At the r2SCAN level, Na9Sb2P (Immm, orthorhombic) (remark: doubtful: it includes the strain energy of another functional's geometry) shows an energy of mixing from Na3P and Na3Sb in the Fm-3m structure of 3.593 meV/atom.